Simulation summary

PBEsol+D3 predicts that Cl at the Te position (site 2 of 2) in In₄Te₂SeS [R3m] (1 out of 8) (remark: doubtful: it includes the strain energy of another functional's geometry) has a substitution energy E_sub of -0.31 eV. PET-OMAD-S+D3(BJ) (machine-learned potential) gives P at the Si position (site 4 of 5) in Si₄C [C2] (1 out of 32) a substitution energy E_sub of 0.80 eV. DFT-r2SCAN predicts that Sr at the Ba position in BaCuSn [P4/nmm] (1 out of 8) has a substitution energy E_sub of -0.03 eV. r2SCAN+SOC predicts that Ge at the Bi position in Ti₆PdBi [Pm3̄] (1 out of 4) has a substitution energy E_sub of -1.42 eV. rev-vdW-DF2 predicts that Cl at the S position (site 4 of 5) in Cd₂Zn₅S₅Se₂ [R3m] (1 out of 15) (remark: doubtful: it includes the strain energy of another functional's geometry) has a substitution energy E_sub of 0.77 eV. r2SCAN+rVV10 gives Sb at the Se position (site 1 of 2) in Pb₇S₂Se₃Te₂ [P1̄] (1 out of 6) a substitution energy E_sub of 1.97 eV. DFT-PBEsol predicts that Al at the Ga position in Ti₄Ru₅Ga [P4/mmm] (1 out of 4) has a substitution energy E_sub of -0.55 eV. DFT-HSE06 gives Pb substituting for Al in Cd4Al6O12Te [I-43m] (1 in 12) (remark: doubtful: it includes the strain energy of another functional's geometry) a substitution energy E_sub of 7.62 eV.